Simulation summary

r2SCAN meta-GGA predicts that the point defect Sc_Ti in Ti₂NbAl₉ (I4/mmm) (site fraction 1/8) has a DOS within ~0.4 eV of EF of 0.349 states/eV per atom.

r2SCAN meta-GGA predicts that the point defect Zn_Ga (4-fold site) in La₂Pd₄Ga₃Si (C222) (site fraction 1/9) has a DOS within ~0.4 eV of EF of 0.548 states/eV per atom.